PBEsol on r2SCAN+rVV10 geometries run on a free-standing (001) film of 6 cation layers cut from monoclinic (P21/c) ZrO2, 2×1 cell, bare, doped with 2 Lu for Zr and 1 O vacancy per 54 Å² cell, dopants in the second cation layer (remark: the same calculation in r2SCAN+rVV10 missed its lab check; includes a move of the O vacancy to the surface; the doped film is only metastable with the dopants in the middle) finished: Lu dopant segregation energy referenced to the mid-film position, negative for favorable segregation = -0.383 eV per Lu
r2SCAN+rVV10 run on free-standing (0001) film of 6 cation layers cut from hexagonal (P-3m1) La2O3, indexed on a 3.9 × 3.9 × 6.1 Å cell, 2×2 cell, bare, doped with 1 Lu for La per 53 Å² cell, dopants in the outermost cation layer (remark: this method missed its lab check) finished: Lu dopant segregation energy referenced to the mid-film position, negative for favorable segregation = 0.408 eV per Lu
PBEsol on r2SCAN+rVV10 geometries run on unsupported (001) nanosheet comprising 6 cationic layers of m-Hf0.5Zr0.5O2 (P21/c), Hf and Zr in alternate planes, 2×1 cell, bare, doped with 2 Lu for Hf and 1 O vacancy per 53 Å² cell, dopants in the second cation layer at the face with the lower vacuum level before doping (remark: the same calculation in r2SCAN+rVV10 missed its lab check) finished: Lu dopant segregation energy referenced to the mid-film position, negative for favorable segregation = -0.131 eV per Lu